Computed values

| crystal | symmetry | case | functional | remark | E<sub>surf</sub> [J m-2] |
|---|---|---|---|---|---|
| Ba<sub>2</sub>PN<sub>3</sub>(001) slab | P-1 | slab thickness = 18.8 Å | PBEsol | - | 0.82 |
| HgCd<sub>4</sub>SeTe<sub>4</sub>(010) slab | Cm | slab thickness = 4.5 Å | MACE-MPA-0 (machine-learned potential) | - | 0.13 |
| CuTa<sub>5</sub>(110) slab | C2/m | slab thickness = 6.4 Å | EAM (force field) | - | 2.39 |
| ScIrAl2 | Cmcm | (001) surface, 10.5 Å film | PBEsol | - | 1.75 |
| RhKSe<sub>2</sub>(10-10) slab | P-3m1 | slab thickness = 6.6 Å | LAK | doubtful: it includes the strain energy of another functional's geometry | 0.51 |
| Ru<sub>3</sub>Nb<sub>2</sub>Ti(11-20) slab | P-3m1 | slab thickness = 8.8 Å | SevenNet-l3i5 (machine-learned potential) | - | 1.57 |
| VTa<sub>2</sub>O<sub>6</sub>(010) slab | C2/m | slab thickness = 5.6 Å | TM | doubtful: it includes the strain energy of another functional's geometry | 1.27 |
| AgAuPdSn | P3m1 | (11-20) surface, 9.2 Å film | TM | doubtful: it includes the strain energy of another functional's geometry | 1.03 |